Simulation summary

1. ordered Pb2CdO2Br1.5Cl0.5 (P1, No. 1): HSE06 (remark: doubtful: it includes the strain energy of another functional's geometry) mixing enthalpy with respect to C2/m Pb2CdO2Cl2 and C2/m Pb2CdO2Br2 0.837 meV per atom
2. B1 ZrN, (001)-oriented surface, 20.5 Å thick: PBEsol electronic density of states near the Fermi level (within about 0.2 eV) 0.346 states/eV per atom
3. ordered W0.75Mo0.25STe (Cm, No. 8): rVV10 harmonic mean of the directional hole effective masses 1.055 m0, G_Hill 25.78 GPa, Young's modulus (Voigt–Reuss–Hill average) 64.36 GPa, VRH Poisson's ratio 0.248
4. Sc6IrCo5 (Cmmm), (010) surface, 19.7 Å film: r2SCAN mean distance to the closest neighbouring atom 2.690 Å, slab thickness between the outermost nuclei 17.83 Å, shortest interatomic distance 2.628 Å
5. MgPtAgGa (F-43m, No. 216), (110)-oriented surface, 6.7 Å thick: PBEsol WF 4.36 eV
6. NiAg2Al5 (R3m), (11-20) surface, 4.3 Å film: PBEsol net magnetic moment μ 0.04 μB/atom
7. Sc2AgGa2 (C2/m, No. 12), (010)-oriented surface, 4.2 Å thick: r2SCAN surface energy γ 1.45 J/m²
8. Sc2SbTe (R-3m, No. 166), molybdenum on the scandium site (MoSc), on 1 of 14 sublattice sites: PBEsol electronic density of states near the Fermi level (within about 0.4 eV) 0.533 states/eV per atom
9. IrBiO4, thin (001)-oriented layer, slab thickness of about 7 Å, indexed in the ordered cell, Bi atoms nearest the surface replaced with As: PBEsol (remark: doubtful: the gap is so narrow that the bands may be crossed or inverted) calculated minimum direct band gap 0.026 eV
10. Cs3MgH5 (I4/mcm, No. 140), bismuth on the magnesium site (BiMg), on 1 of 4 sublattice sites: LDA calculated largest spacing between adjacent energy levels near the Fermi level 0.856 eV, calculated energy gap between occupied and unoccupied states 0.399 eV
11. Mg2ZnO3 (P4/nmm, No. 129), (100)-oriented surface, 9.0 Å thick: MS1 calculated band gap 1.32 eV
12. InAl5As3Sb3 (P3m1, No. 156), lead on the indium site (PbIn), on 1 of 4 sublattice sites: HSE06 (remark: doubtful: it includes the strain energy of another functional's geometry) substitution energy E_sub 1.60 eV